Calculated properties

According to r²SCAN, an O atom (neighbours Ga at 1.87 Å (which has 4 O), Ga at 1.87 Å (4 O), Ga at 2.07 Å (3 O); 3.14 Å from the defect) at an O vacancy (charge 0; the missing O was bonded to 3 Ga; nearest metals Ga at 1.4 Å, Ga at 1.5 Å, Ga at 2.8 Å, Ga at 3.4 Å and Ga at 3.6 Å) in Ga-Zn-O in the amorphous phase (Ga:Zn at. ratio 2:1) (remark: not checked against measurements; a learned potential made the glass; includes a lasting rearrangement of the glass; with the core hole its sign may differ) has an initial-state oxygen 1s core-electron binding energy minus its mean value in the film without defects of 0.14 eV and an initial-state O 1s core-level shift (CLS) from the same atom's binding energy in the pristine structure of -0.56 eV.
At the rev-vdW-DF2 level, the reaction tmm* → CH2C(CH)CH2* + H* on Al/Ru-terminated RuAl(110) (tmm: trimethylenemethane) shows a r(C···H) of the scissile bond in the transition structure of 1.59 Å, a magnitude of the imaginary frequency at the transition state in the rigid-slab approximation of 807 cm⁻¹, a net Bader charge of the adsorbate at the transition state of -0.97 e and a ΔZPE‡ (forward) of -0.18 eV.
According to harmonic transition-state theory on r2SCAN+rVV10//rev-vdW-DF2, the reaction CH3OH* → CH3O* + H* on Ru(0001) precovered with 1.3 cod per nm² (1.59 nm² cell, cod: 1,5-cyclooctadiene) (remark: the same calculation in rev-vdW-DF2 missed its lab check on clean surfaces' barriers) has a log10 k_fwd (s⁻¹) at 200 °C of 8.1, a log10 k_fwd (s⁻¹) at 300 °C of 8.8, a log10 k_fwd (s⁻¹) at 400 °C of 9.4 and a log10 k_b (s⁻¹ per site, unit coverages) at 300 °C of 1.8.
At the RPBE//r2SCAN+rVV10 level, the ligand transfer F* + GaCl3 → Cl* + GaFCl2, which hands Cl to a top Al atom (originally bonded to 2 O and 2 F) on a-Al2O3 surface, F surface density 7.2 nm⁻² (simulation cell with a 1.11 nm² cross-section parallel to the surface) (remark: not checked against measurements; one patch of a glass that a learned potential made; the surface is metastable, as it has a lower form) shows an adsorption energy before reaction (negative if bound) of -0.40 eV, an energy of reaction between the separated reactants and the separated products of 0.62 eV, a reaction energy before product desorption, relative to the separated reactants of 0.57 eV and a desorption energy of the gaseous reaction product of 0.05 eV.